Computed values

Ca4SiTe2 in I-42d by G0W0 with spin-orbit coupling → theoretical electronic band gap 1.82 eV